Simulation summary

compound & space group & system & theory & remark & result & experiment \\
\hline
CaF2 & Pnma & - & r2SCAN+rVV10 & - & area-averaged γ of the equilibrium crystal shape (ECS) 0.89 J m⁻²; dominant facet family's share of the equilibrium crystal shape (ECS) area 25 %; flatness of the equilibrium crystal habit 1.01; elongation of the Wulff shape 1.14; sphericity of the equilibrium crystal shape 0.95; E$_{f}$ of a 5 nm nanoparticle -4.181 eV atom⁻¹ & CaF2 (Fm-3m): surface energy = 0.45 J/m² (experimental) \\
tetragonal La$_{6}$Zn$_{2}$O$_{6}$Te$_{2}$Se$_{3}$ & I-4m2 & - & DFT-r2SCAN & - & computed minimum direct energy gap 1.95 eV & - \\
cubic titanium orthosilicate (TiSiO$_{4}$) & F-43m & - & DFT-r2SCAN & - & G-modulus 28 GPa; E 77 GPa & - \\
cubic PtMo$_{2}$O$_{8}$ & P2$_{1}$3 & - & DFT-HSE06 & - & computed minimum direct energy gap 3.40 eV; volumetric mass density 4.89 g/cm^3; energy relative to competing phases 44 meV atom⁻¹ & - \\
monoclinic In$_{2}$Cr$_{3}$O$_{12}$ & P2$_{1}$/c & - & DFT-r2SCAN & - & volumetric mass density 3.57 g/cm^3; energy relative to competing phases -63 meV atom⁻¹; atomisation energy per atom 4.69 eV atom⁻¹ & - \\
orthorhombic Zn$_{2}$Ge$_{3}$O$_{8}$ & Cmc2$_{1}$ & - & DFT-r2SCAN & - & volumetric mass density 6.01 g/cm^3; energy relative to competing phases 51 meV atom⁻¹; atomisation energy per atom 4.60 eV atom⁻¹ & Zn2Ge3O8 (ordered spinel, P4332): density = 5.72 g/cm³ (X-ray density) \\
Y2CO & I41/amd & (100) surface & DFT-r2SCAN & - & r2SCAN molecular adsorption energy of NH$_{3}$ -0.75 eV & - \\
orthorhombic Cs$_{2}$Rh$_{3}$Se$_{4}$ & Fmmm & - & DFT-r2SCAN & the magnetic order is undecided & net magnetic moment μ 0.00 μ_B/atom & - \\
triclinic MoTeO$_{6}$ & P-1 & - & DFT-r2SCAN & - & net magnetic moment μ 0.00 μ_B/atom & - \\
tetragonal Ir$_{3}$Zn$_{2}$Al$_{2}$ & I4/mmm & - & DFT-r2SCAN & - & enthalpy of formation -0.72 eV atom⁻¹ & - \\
GdAl23TiGe5O48 & P1 & - & DFT-r2SCAN & - & volumetric mass density 4.16 g/cm^3; energy relative to competing phases 40 meV atom⁻¹; atomisation energy per atom 6.18 eV atom⁻¹ & - \\
kyawthuite (bismuth antimonate) & - & - & the study of doping limits (r2SCAN, against HSE06's band edges) & - & p-type dopability limit above the valence band edge 1.18 eV; E$_{C}$ − E$_{F}$ at the n-type doping limit 0.13 eV & - \\
orthorhombic W$_{2}$SiB$_{2}$ & Pmmn & - & DFT-r2SCAN & - & volume 10.7 A^3/atom & - \\
monoclinic RbTiO$_{3}$ & C2/m & - & DFT-r2SCAN & - & bulk modulus B 49 GPa & - \\
KNaAgSbS4 & I-4 & - & DFT-HSE06 & - & computed band gap E$_{g}$ 2.19 eV & - \\
monoclinic Zn$_{15}$Ni$_{13}$Al$_{2}$O$_{30}$(OH)$_{2}$ & Cm & - & r2SCAN+U & - & bulk modulus B 184 GPa & - \\